First-principles data

When Ag3Po in Pmmn is calculated with r2SCAN, the compression modulus is 65 GPa.
We ran r2SCAN+U on CaMnO4 in I4_1/amd and found that its compression modulus is 79 GPa.
When LuMnSi2 in C2/m is calculated with r2SCAN, the ρ_calc is 7.14 g/cc, the E_compound − E_competing phases is 88 meV per atom, the cohesive energy is 4.75 eV/atom and the N(E_F) is 0.44 per eV per atom.
When C2W3 in P6_3/mmc is calculated with r2SCAN, the calculated E_gap is 0.00 eV.